Ir₂AlSb₃Te₂(001) surface in Pc, #7; DFT (r2SCAN) (remark: may be polar); γ_surf: 0.81 J/m²
Be₄TeSe₃(102) surface in I-42m, #121; r²SCAN+rVV10; ionization potential (IP): 6.00 eV
yttrium oxide bromide in P4/nmm, #129; hybrid DFT (HSE06); calculated energy band gap: 5.77 eV
FeAlN2 in Pna21, (001) surface; DFT (r2SCAN) (remark: may be polar); γ_surf: 2.11 J/m²
Tl₂CuCdScTe₄ in R3m, #160; hybrid DFT (HSE06); calculated direct gap Eg^dir: 1.45 eV
TlNbI₃BrCl₂(121) surface in P1, #1; r²SCAN+rVV10; γ_surf: 0.14 J/m²
OsIr2Al2Ge5 in I4/mmm, (110) surface; DFT (r2SCAN); γ_surf: 1.45 J/m²
calcium dioxide in I4/mmm, #139; r²SCANh (remark: without LO-TO splitting); maximum zone-center phonon frequency (no LO-TO splitting): 954 cm-1